Calculated properties

DFT (r2SCAN) run on AgRhY(100) surface (Cmcm, #63) finished: workfunction = 3.75 eV
DFT (r2SCAN) run on WTi2B2(201) surface (P4/mbm, #127) finished: workfunction = 4.32 eV
DFT (r2SCAN) run on Cu2Mg4La(201) surface (P4_2/mnm, #136) finished: workfunction = 3.57 eV
DFT (r2SCAN) run on Al3PdGd2(101) surface (P2_1/m, #11) finished: workfunction = 3.19 eV
DFT (r2SCAN) run on Pd7Ti3(20-1) surface (C2/m, #12) finished: workfunction = 4.29 eV
DFT (r2SCAN) run on BaLi3Ge2(100) surface (C2/m, #12) finished: workfunction = 2.21 eV
r²SCAN+rVV10 run on LaTh2As3 (Immm), (105) surface finished: workfunction = 2.87 eV
DFT-PBEsol run on Be2Pt2CeN(110) surface (I4/mmm, #139) finished: workfunction = 4.00 eV
DFT (r2SCAN) run on ZnAu2Mg3(131) surface (Cmmm, #65) finished: workfunction = 3.98 eV
DFT (r2SCAN) run on Cu3Te2(20-1) surface (P2_1/m, #11) finished: workfunction = 4.73 eV
r²SCAN+rVV10 run on Th2In (I4/mcm), (332) surface finished: workfunction = 3.62 eV
r²SCAN+rVV10 run on tetra-auricupride (AuCu), (110) slab finished: workfunction = 4.95 eV
DFT (r2SCAN) run on ScPdZn (Cmcm), (001) surface finished: workfunction = 3.97 eV
DFT (r2SCAN) run on YHf3N4 (R-3m), (01-15) surface finished: workfunction = 2.40 eV
DFT (r2SCAN) run on InAcCa(11-24) surface (P6_3/mmc, #194) finished: workfunction = 3.03 eV
r²SCAN+rVV10 run on TaZrN(110) surface (P4/nmm, #129) finished: workfunction = 3.91 eV
DFT (r2SCAN) run on Mn2Co3Al (Cmmm), (131) surface finished: workfunction = 4.62 eV
DFT (r2SCAN) run on NdCo4Ga (P6/mmm), (10-10) surface finished: workfunction = 4.07 eV
r²SCAN+rVV10 run on Lu(0001) surface (P6_3/mmc, #194) finished: workfunction = 3.64 eV; vs observed: Lu (P63/mmc): work function = 3.14 eV (thermionic)
DFT (r2SCAN) run on V5Ge3B(11-22) surface (P6_3/mcm, #193) finished: workfunction = 4.36 eV
r²SCAN+rVV10 run on IrRu2(021) surface (Cmcm, #63) finished: workfunction = 4.53 eV
DFT (r2SCAN) run on Ca2Al3Sn (R-3m), (11-23) surface finished: workfunction = 3.48 eV
DFT (r2SCAN) run on Ga2Pd2La(103) surface (P4/nmm, #129) finished: workfunction = 3.83 eV
DFT-PBEsol run on ScY2S3(10-13) surface (P-3m1, #164) finished: workfunction = 3.04 eV
DFT (r2SCAN) run on Mo2O5(120) surface (I-4, #82) finished: workfunction = 4.70 eV
DFT (r2SCAN) run on CaPtGe2 (Immm), (101) surface finished: workfunction = 3.18 eV
DFT (r2SCAN) run on MnP-type MoAs (Pnma), (210) surface finished: workfunction = 4.53 eV
DFT (r2SCAN) run on Ga3OsBa(110) surface (Pm-3m, #221) finished: workfunction = 3.72 eV
DFT (r2SCAN) run on Y3CBi(110) surface (Pm-3m, #221) finished: workfunction = 2.84 eV
r²SCAN+rVV10 run on Pt3La4Te(11-28) surface (P6_3/mmc, #194) finished: workfunction = 2.97 eV
DFT (r2SCAN) run on orthorhombic VCaO3(120) surface finished: workfunction = 4.11 eV
DFT (r2SCAN) run on Nb3Al2 (P4/mbm), (210) surface finished: workfunction = 4.11 eV